crystal & system & functional & a-axis length [Å] & ⟨d$_{NN}$⟩ [Å] & separation of the outermost nuclei along the surface normal [Å] & centre-to-centre interlayer spacing [Å] \\
\hline
Al2 Cu1 S4 & free-standing 2D crystal, bilayer, parallel stacking, S over Cu & PBE+D3(BJ) & 3.547 & 2.263 & 21.00 & 11.88 \\